Calculated properties

Within DFT-r2SCAN, monoclinic Sr3Zn4Al2 (C2/m) is found to have an electrons per atom (filled shells, Zn 3d) of 10, a band centre from the Fermi level (filled shells, Zn 3d) of -7.22 eV, an electrons per atom (filled shells, Al 3p) of 3.3 and a band centre from the Fermi level (filled shells, Al 3p) of -1.73 eV.